LaCuSe2 [P21/c, no. 14], Cu vacancy (V_Cu), growth conditions giving the lowest defect formation energy
functional: r²SCAN with HSE06 band edges
energy of defect formation with the Fermi level at the gap centre: -0.20 eV

GeTa2O6 [Cc, no. 9], Cl substituting for O (Cl_O), 4a site at x = 0.42, y = 0.42, z = 0.08, growth conditions giving the lowest defect formation energy
functional: r²SCAN with HSE06 band edges
energy of defect formation with the Fermi level at the gap centre: 1.64 eV

ilmenite MgTiO3, antisite Ti on the Mg sublattice (Ti_Mg), growth conditions giving the lowest defect formation energy
functional: r²SCAN with HSE06 band edges
remark: further charges may be stable
energy of defect formation with the Fermi level at the gap centre: -2.50 eV

GaAlP2 [I-42d, no. 122], P interstitial (P_i), growth conditions giving the lowest defect formation energy
functional: r²SCAN with HSE06 band edges
remark: further charges may be stable
energy of defect formation with the Fermi level at the gap centre: 3.66 eV